compound  space group  functional  magnetic ions' share of the states at the poorer edge of the gap by DMFT, taken as 0 if there is no gap or a wide band sets it [%]
Ce3Ni6Ga5  Immm, No. 71  r²SCAN+DMFT at 600 K with a fixed double counting and no 4f levels on trivalent Ce  0.00